Simulation summary

Crystal & Symmetry & System & Theory & d$_{min}$(Ag–Ag) at peak stress (neighbor pairs of the unstrained lattice) [Å] & Maximum Ag-Ag distance at maximum stress among pairs that are neighbors at zero strain [Å] \\
\hline
Ag & Fm-3m & in shear on (110) along [1-10], other stresses relaxed & r²SCAN & 2.84 & 3.04 \\